FeCoBi2O6 (space group P4mm)
functional: HSE06 hybrid DFT
computed direct band gap: 3.17 eV
density ρ: 7.88 g/cm^3

Ca3BN3 (space group P4/mmm)
functional: the RPA on formation and cohesion (on PBEsol's orbitals)
ΔEf^RPA: -1.14 eV per atom
cohesive energy in the random-phase approximation: 4.63 eV per atom